Computed values

| Crystal | Symmetry | Case | Method | Result |
|---|---|---|---|---|
| PtMnB (150) surface | Cmcm | - | r²SCAN | electron work function 4.84 eV |
| AlLiSi2As4 | Pc | Ga_Al defect | the study of a defect (r2SCAN, against HSE06's band edges) | ΔH_f of the defect at E_F = E_VBM + E_g/2 in its most favorable growth limit -0.02 eV |
| B2SeS (0001) surface | R3m | - | r2SCAN+rVV10 | surface energy σ 0.16 J/m^2 |
| GeSi2O6 | C2 | - | r²SCAN | bulk modulus 41 GPa |